K4Na2PBi (P-6m2); PET-OMat-S (machine-learned potential); E_f -0.31 eV atom⁻¹
Hf3TaC4 (I4/mmm); DFT (PBEsol); E_f -0.95 eV atom⁻¹